First-principles data

Formula, Space group, System, Theory, Remark, Result
BaTeS2, "Imm2, no. 44", holes, HSE06 + spin-orbit coupling, -, S at carrier concentration 1e+18 cm⁻³ and T = 300 K 443 μV K⁻¹; S at carrier concentration 1e+19 cm⁻³ and T = 300 K 250 μV K⁻¹; S at carrier concentration 1e+20 cm⁻³ and T = 300 K 95 μV K⁻¹; S at carrier concentration 1e+21 cm⁻³ and T = 300 K 33 μV K⁻¹
RhSbS4, "C2/m, no. 12", electrons, HSE06 + spin-orbit coupling, -, S at carrier concentration 1e+18 cm⁻³ and T = 300 K -637 μV K⁻¹; S at carrier concentration 1e+19 cm⁻³ and T = 300 K -439 μV K⁻¹; S at carrier concentration 1e+20 cm⁻³ and T = 300 K -245 μV K⁻¹; S at carrier concentration 1e+21 cm⁻³ and T = 300 K -72 μV K⁻¹
Bi2B8O15, "P-1, no. 2", electrons, r2SCAN + spin-orbit coupling, "The electrons are so heavy that they may hop rather than move in bands, which the calculation assumes", S at carrier concentration 1e+18 cm⁻³ and T = 300 K -697 μV K⁻¹; S at carrier concentration 1e+19 cm⁻³ and T = 300 K -499 μV K⁻¹; S at carrier concentration 1e+20 cm⁻³ and T = 300 K -301 μV K⁻¹; S at carrier concentration 1e+21 cm⁻³ and T = 300 K -113 μV K⁻¹
ZnSiO3, "Ibam, no. 72", electrons, r2SCAN + spin-orbit coupling, -, S at carrier concentration 1e+18 cm⁻³ and T = 300 K -389 μV K⁻¹; S at carrier concentration 1e+19 cm⁻³ and T = 300 K -200 μV K⁻¹; S at carrier concentration 1e+20 cm⁻³ and T = 300 K -62 μV K⁻¹
AgHgPS4, "Pc, no. 7", electrons, r2SCAN + spin-orbit coupling, -, S at carrier concentration 1e+18 cm⁻³ and T = 300 K -347 μV K⁻¹; S at carrier concentration 1e+19 cm⁻³ and T = 300 K -164 μV K⁻¹; S at carrier concentration 1e+20 cm⁻³ and T = 300 K -49 μV K⁻¹; S at carrier concentration 1e+21 cm⁻³ and T = 300 K -46 μV K⁻¹
ordered Mg0.4Cd0.6Se, "I-4m2, no. 119", holes, HSE06 + spin-orbit coupling, -, S at carrier concentration 1e+18 cm⁻³ and T = 300 K 508 μV K⁻¹; S at carrier concentration 1e+19 cm⁻³ and T = 300 K 317 μV K⁻¹; S at carrier concentration 1e+20 cm⁻³ and T = 300 K 154 μV K⁻¹; S at carrier concentration 1e+21 cm⁻³ and T = 300 K 48 μV K⁻¹
BaY2PdO5, "P4/mbm, no. 127", holes, r2SCAN + spin-orbit coupling, -, S at carrier concentration 1e+18 cm⁻³ and T = 300 K 748 μV K⁻¹; S at carrier concentration 1e+19 cm⁻³ and T = 300 K 551 μV K⁻¹; S at carrier concentration 1e+20 cm⁻³ and T = 300 K 358 μV K⁻¹; S at carrier concentration 1e+21 cm⁻³ and T = 300 K 184 μV K⁻¹
BiP5, "P21/m, no. 11", electrons, r2SCAN + spin-orbit coupling, "The undoped crystal's own electrons and holes change the coefficient by 10 μV/K or more up to 10²⁰ per cm³ at 300 K, up to 10²⁰ at 600 K and up to 10²¹ at 900 K, and the second set's often at heavier doping and lower temperature too. Those values hang on the overlap, and on giving electrons and holes the same relaxation time. r2SCAN can close a real gap. HSE06 gives these bands no gap", S at carrier concentration 1e+18 cm⁻³ and T = 300 K -11 μV K⁻¹; S at carrier concentration 1e+19 cm⁻³ and T = 300 K -12 μV K⁻¹; S at carrier concentration 1e+20 cm⁻³ and T = 300 K -22 μV K⁻¹; S at carrier concentration 1e+21 cm⁻³ and T = 300 K -30 μV K⁻¹
Ba2TiO4, P21/c, electrons, r2SCAN + spin-orbit coupling, -, S at carrier concentration 1e+18 cm⁻³ and T = 300 K -522 μV K⁻¹; S at carrier concentration 1e+19 cm⁻³ and T = 300 K -328 μV K⁻¹; S at carrier concentration 1e+20 cm⁻³ and T = 300 K -165 μV K⁻¹; S at carrier concentration 1e+21 cm⁻³ and T = 300 K -80 μV K⁻¹
half-Heusler LiGaSi, -, holes, r2SCAN + spin-orbit coupling, "The undoped crystal's own electrons and holes change the coefficient by 10 μV/K or more up to 10¹⁹ per cm³ at 600 K and up to 10²⁰ at 900 K, and the second set's often at heavier doping and lower temperature too. Those values hang on the gap, and on giving electrons and holes the same relaxation time. r2SCAN usually makes a gap too narrow. HSE06 gives these bands a gap of 0.54 eV", S at carrier concentration 1e+18 cm⁻³ and T = 300 K 456 μV K⁻¹; S at carrier concentration 1e+19 cm⁻³ and T = 300 K 267 μV K⁻¹; S at carrier concentration 1e+20 cm⁻³ and T = 300 K 106 μV K⁻¹; S at carrier concentration 1e+21 cm⁻³ and T = 300 K 24 μV K⁻¹
NaGaH3BP2O10, "C2/c, no. 15", electrons, r2SCAN + spin-orbit coupling, -, S at carrier concentration 1e+18 cm⁻³ and T = 300 K -409 μV K⁻¹; S at carrier concentration 1e+19 cm⁻³ and T = 300 K -218 μV K⁻¹; S at carrier concentration 1e+20 cm⁻³ and T = 300 K -71 μV K⁻¹
GaSiO3, "P-31m, no. 162", electrons, r2SCAN + spin-orbit coupling, -, S at carrier concentration 1e+18 cm⁻³ and T = 300 K -382 μV K⁻¹; S at carrier concentration 1e+19 cm⁻³ and T = 300 K -194 μV K⁻¹; S at carrier concentration 1e+20 cm⁻³ and T = 300 K -60 μV K⁻¹; S at carrier concentration 1e+21 cm⁻³ and T = 300 K -54 μV K⁻¹
RbBiS2, "R-3m, no. 166", electrons, r2SCAN + spin-orbit coupling, "The undoped crystal's own electrons and holes change the coefficient by 10 μV/K or more up to 10¹⁸ per cm³ at 900 K, and the second set's often at heavier doping and lower temperature too. Those values hang on the gap, and on giving electrons and holes the same relaxation time. r2SCAN usually makes a gap too narrow. HSE06 gives these bands a gap of 1.49 eV", S at carrier concentration 1e+18 cm⁻³ and T = 300 K -392 μV K⁻¹; S at carrier concentration 1e+19 cm⁻³ and T = 300 K -205 μV K⁻¹; S at carrier concentration 1e+20 cm⁻³ and T = 300 K -75 μV K⁻¹
BaCaMgBi2, "Cmc21, no. 36", electrons, r2SCAN + spin-orbit coupling, "The undoped crystal's own electrons and holes change the coefficient by 10 μV/K or more up to 10¹⁸ per cm³ at 300 K, up to 10¹⁹ at 600 K and up to 10²⁰ at 900 K, and the second set's often at heavier doping and lower temperature too. Those values hang on the gap, and on giving electrons and holes the same relaxation time. r2SCAN usually makes a gap too narrow. HSE06 gives these bands a gap of 0.11 eV", S at carrier concentration 1e+18 cm⁻³ and T = 300 K -89 μV K⁻¹; S at carrier concentration 1e+19 cm⁻³ and T = 300 K -184 μV K⁻¹; S at carrier concentration 1e+20 cm⁻³ and T = 300 K -59 μV K⁻¹
Mg2HgZnS4, I-42m, electrons, r2SCAN + spin-orbit coupling, -, S at carrier concentration 1e+18 cm⁻³ and T = 300 K -306 μV K⁻¹; S at carrier concentration 1e+19 cm⁻³ and T = 300 K -131 μV K⁻¹; S at carrier concentration 1e+20 cm⁻³ and T = 300 K -36 μV K⁻¹
CaCO3-IIIb, -, holes, HSE06 + spin-orbit coupling, -, S at carrier concentration 1e+18 cm⁻³ and T = 300 K 691 μV K⁻¹; S at carrier concentration 1e+19 cm⁻³ and T = 300 K 493 μV K⁻¹; S at carrier concentration 1e+20 cm⁻³ and T = 300 K 297 μV K⁻¹; S at carrier concentration 1e+21 cm⁻³ and T = 300 K 119 μV K⁻¹